First-principles data

PET-OMat-S (machine-learned potential) run on Ga5InP6 (P3m1) (remark: without LO-TO splitting) finished: highest-frequency Γ mode without LO–TO splitting = 373 cm⁻¹
MEAM (force field) run on cobalt (Co) (Fd-3m) finished: wavenumber of the lowest-lying optical phonon at the Brillouin zone centre (negative if imaginary) = 75.07 cm⁻¹
PBE+D3(BJ) run on ZrReS4 (P-6m2) finished: V/N = 19.4 A^3/atom
DFT (PBE) run on CuAl (Pm-3m) finished: density of states within about 0.2 eV of the Fermi energy = 0.341 states/eV per atom, average Fermi velocity = 8.931 10⁵ m/s, C11 = 104.8 GPa, C12 = 119.3 GPa, C44 = 42.47 GPa
GW (G0W0@LDA) run on wurtzite AlN (P63mc) finished: calculated E_g^dir = 6.045 eV; vs lab value: band gap 6.2 eV (adamantine, 300 K)
PET-OMat-S (machine-learned potential) run on B27 titanium monosilicide, under uniaxial strain of +1% in the [010] direction finished: V/N = 15.0 A^3/atom
DFT (PBE) run on VW (Cmmm), -1% (001) biaxial strain (remark: doubtful: it includes the strain energy of another functional's geometry) finished: strain energy per atom = 9.862 meV per atom
DFT-LDA run on LuZn3PAs2 (P-6m2), under uniaxial strain of -1% in the [0001] direction finished: strain energy per atom = 1.423 meV per atom, uniaxial tensile stress (negative in compression) = -1.852 GPa
DFT (PBEsol) run on RbNiCl3 (P63/mmc), -3% biaxial strain in the (0001) plane (remark: without LO-TO splitting) finished: highest-frequency Γ mode without LO–TO splitting = 302 cm⁻¹
PET-OMat-S (machine-learned potential) run on T2-Ta5B2Si finished: isotropic shear modulus μ (Hill approximation) = 174.0 GPa, E_VRH = 421.9 GPa, C11 = 479.4 GPa, C12 = 111.0 GPa, C13 = 143.5 GPa, C33 = 444.8 GPa
DFT-LDA run on ordered CdS0.2Te0.8 (R3m) finished: calculated energy gap = 0.20 eV
DFT (PBEsol) run on Ga5Al3N8 (P3m1), +1% uniaxial strain along [1-100], other dimensions held finished: calculated energy gap = 2.35 eV
DFT (PBE) run on Pb3ZnSeTe3 (R3m) finished: enthalpy of formation = -0.33 eV atom⁻¹
DFT (PBE) run on Hf2Ti2VN5 (I4/mmm) finished: V/N = 10.4 A^3/atom
GFN1-xTB (tight binding) run on Ga5P3AsSb (Cm) finished: isotropic shear modulus μ (Hill approximation) = 31.35 GPa, E_VRH = 80.69 GPa, Hill-averaged Poisson ratio = 0.287, Vickers hardness predicted by an empirical model = 4.733 GPa, longitudinal acoustic velocity (polycrystalline average) = 4.873 km s⁻¹, S-wave velocity of the polycrystalline material = 2.663 km s⁻¹
PET-MAD-S 1.6 (machine-learned potential) run on KTe2Se6 (R-3m) finished: V/N = 34.5 A^3/atom
DFT-LDA run on SnSiGeO6 (P2) (remark: doubtful) finished: hole effective mass (harmonic mean over directions) = 2.559 mₑ
DFT (PBE) run on PtPdSi2 (Pmc21), +4.5% [010]/[100] shear strain finished: calculated energy gap = 0.00 eV
PBE+D3(BJ) run on ordered MoS0.75Se1.25 (P3m1), ordered P3m1 structure with 30% unlike-atom pairs finished: energy relative to the P3m1 ordering with 15% unlike pairs = -2.487 meV per atom
optB88-vdW run on Al3B5N8 (Imm2) (remark: doubtful) finished: hole effective mass (harmonic mean over directions) = 1.662 mₑ
HSE03 run on BaPbGe2O6 (P4/mmm) finished: calculated energy gap = 0.53 eV
DFT (PBEsol) run on InScO3 (Cm) finished: calculated E_g^dir = 2.834 eV
DFT (r2SCAN) run on GeSiCSn (Pmm2), P = 16 GPa finished: V/N = 15.9 A^3/atom
HSE06@PBE run on SnHfN2 (Ima2) finished: calculated E_g^dir = 2.285 eV